First-principles data

Compound  Case  Functional  Remark  Result
Si dangling bond (backed by three C) with added NH2 near the interface of SiO2 on the polar faces of 4H-SiC (model 3)  0.7 Å into the 4H-SiC from interface 1, the Si face, (0001), of 4H-SiC against SiO2  HISS  one site in one model; the site was built around H, so may be tight; a lower structure may be missing; its depth differs with its charge; not checked against measurements  passivation reaction energy (negative if exothermic) exchanging atoms with N2 molecules and H2 molecules (Fermi level at mid-gap of 4H-SiC) -3.17 eV; passivation reaction energy (negative if exothermic) from NH3, releasing 1/2 H2 (Fermi level at mid-gap of 4H-SiC) -1.94 eV
single oxygen vacancy with an added NH unit near the amorphous HfO₂/amorphous In₂O₃ heterointerface  0.6 Å into the amorphous In2O3 from interface 1  hybrid DFT (HSE06)  one site in one model; a lower state of another sort isn't counted; a lower structure may be missing; the passivant doesn't stay bonded at the defect; includes a wider rearrangement of the stack; not checked against measurements  passivation reaction energy (negative if exothermic) exchanging atoms with N2 molecules and H2 molecules (Fermi level at mid-gap of amorphous In2O3) -0.83 eV; passivation reaction energy (negative if exothermic) from NH3, releasing H2 (Fermi level at mid-gap of amorphous In2O3) 0.28 eV
a regular Si-Si bond with added NH near the interface of SiO2 on Si0.5Ge0.5(001) strained to Si  1.6 Å into the Si0.5Ge0.5 from interface 1  HISS  one site in one model; a lower structure may be missing; not checked against measurements  passivation reaction energy (negative if exothermic) exchanging atoms with N2 molecules and H2 molecules (Fermi level at mid-gap of Si0.5Ge0.5) -1.45 eV; passivation reaction energy (negative if exothermic) from NH3, releasing H2 (Fermi level at mid-gap of Si0.5Ge0.5) -0.23 eV